crystal; case; theory; remark; result
clean GaN(10-10); ordered monolayer of the thiol C12H10S (R-SH → RS* + H*, R = biphenyl-4-yl, H* on a surface anion), 4.06 molecules per nm², 2 per cell; optB88-vdW on rev-vdW-DF2 geometries; "this kind of calculation missed its lab check; such changes were mostly too negative"; ΔWF upon coating (vacuum-level offset, band bending not included) -0.66 eV
In-Ga-Zn oxide (amorphous, 3:2:1 metal atomic ratio); "O atom (bonded to 1 In, 1 Ga and 1 Zn; 3.78 Å from the defect) at an O vacancy (charge 0; the missing O was bonded to 1 In, 1 Ga and 1 Zn; nearest metals Zn at 1.6 Å, Ga at 1.6 Å, In at 2.2 Å, Ga at 3.2 Å and Ga at 3.7 Å)"; DFT (r2SCAN); "such values missed their lab check; a learned potential made the glass"; "¹⁷O NMR quadrupolar coupling parameter C_Q 4.83 MHz; η (EFG) 0.67"